Computed values

| formula | space group | theory | result |
|---|---|---|---|
| RhGaSb | #216 | DFT (r2SCAN) | ε″ (interband, 3 eV) 10; ε″ (interband, 5 eV) 11 |
| CePtAl5 | #123 | DFT (r2SCAN) | ε″ (interband, 3 eV) 13; ε″ (interband, 5 eV) 13 |
| TaVPd | #129 | DFT (r2SCAN) | ε″ (interband, 0.5 eV) 26; ε″ (interband, 0.75 eV) 34; ε″ (interband, 1 eV) 31; ε″ (interband, 1.25 eV) 32; ε″ (interband, 1.5 eV) 34; ε″ (interband, 2 eV) 29 |
| titanium(II) selenide | #62 | DFT (r2SCAN) | ε″ (interband, 0.5 eV) 48; ε″ (interband, 0.75 eV) 38; ε″ (interband, 1 eV) 30; ε″ (interband, 1.25 eV) 25; ε″ (interband, 1.5 eV) 20; ε″ (interband, 2 eV) 16 |
| SrMg2Pt3 | #191 | DFT (r2SCAN) | ε″ (interband, 3 eV) 7.6; ε″ (interband, 5 eV) 4.7 |
| ordered Ba0.25Sr0.75Cu | #156 | r2SCAN+rVV10 | ε″ (interband, 0.5 eV) 74; ε″ (interband, 0.75 eV) 40; ε″ (interband, 1 eV) 23; ε″ (interband, 1.25 eV) 18; ε″ (interband, 1.5 eV) 17; ε″ (interband, 2 eV) 6.6 |
| YSc5Ga6 | #71 | DFT (r2SCAN) | ε″ (interband, 3 eV) 16; ε″ (interband, 5 eV) 8.5 |
| Sc2RhAl | #123 | DFT (r2SCAN) | ε″ (interband, 3 eV) 13; ε″ (interband, 5 eV) 10 |